Simulation summary

According to GGA-PBEsol, the (10-10) surface of Al3PdRh2Hf3 in P-62m, No. 189 (6.2 Å slab) has a calculated band gap of 0.00 eV.
According to HSE06+D3, an atomically thin sheet of scandium sesquiselenide in P-3m1, No. 164 (3L) has a calculated band gap of 2.21 eV. As measured, bulk Sc2Se3 (Fddd) has a band gap of 2.13 eV.
At the PBEsol+D3(BJ) level, In2Sr3As4 in C2/m, No. 12 shows a calculated band gap of 0.18 eV.
According to GGA-PBEsol, HoCuPb in P63mc has a calculated band gap of 0.00 eV.
At the PBEsol+DMFT level, a (001) slab of PtFe2 (t ≈ 11 Å, outermost Fe atoms replaced with Co) shows a calculated band gap of 0.00 eV.
According to r2SCAN+SOC, SnZnTl2Se4 in I-42m, No. 121 has a calculated band gap of 0.73 eV.
At the MS1 level, the (100) surface of Ga2Au2Y in P4/nmm, No. 129 (8.5 Å slab) shows a calculated band gap of 0.00 eV.
According to PBEsol+DMFT, V6IrAu in Pm-3 has a calculated band gap of 0.00 eV.